- LaInAl in P-6m2, hexagonal, (11-20) surface, 11.9 Å thick layer: vdW-DF3-opt1 electronic density of states near the Fermi level (within about 0.2 eV) 0.715 states/eV per atom
- Ga4SnSb2S in Fmm2: PBEsol Hill shear modulus 26.23 GPa, Young's modulus (Voigt–Reuss–Hill average) 66.55 GPa, ω_max(Γ) of the simulation cell 246.5 1/cm, Poisson's ratio νH in the Hill approximation 0.269, polycrystalline longitudinal sound velocity 3.979 km s⁻¹, aggregate shear-wave velocity VS 2.238 km s⁻¹
- HfPtSe3Te in Cm, sheet, 1 layer: r2SCAN+D3(BJ) (remark: doubtful) electron affinity (EA) 4.67 eV
- Zn3Cd5S8 in Pm: SCAN+rVV10 (remark: doubtful: it includes the strain energy of another functional's geometry) enthalpy of formation -0.84 eV/atom
- SiC, P_Si in a sheet, 4.17% P doping: r2SCAN electron affinity (EA) 2.60 eV
- ordered AlTe0.25S0.75 in Pm-3m, cubic: r2SCAN bulk modulus 71 GPa
- Sc3Pd2 in P4/mmm, tetragonal: SevenNet-0 (machine-learned potential) lowest zone-center optical phonon frequency (negative if imaginary) 30.95 1/cm
- Ba4Mg4Pb3Ge in I4mm, tetragonal: HSE06 electronic density of states near the Fermi level (within about 0.4 eV) 0.112 states/eV per atom, enthalpy of mixing ΔH_mix from the P4/nmm end members BaMgPb and BaMgGe 11.40 meV atom⁻¹